| Compound | Case | Functional | Remark | Segregation energy from the same sort of site in bulk Al3Sc (negative if bound) (most stable site) [eV] |
|---|---|---|---|---|
| Co substituting for Sc at the Σ11 (113)[1-10] symmetric tilt grain boundary in L12 Al3Sc | 0.9 solute atoms per nm² | r²SCAN | not checked against measurements | -1.11 |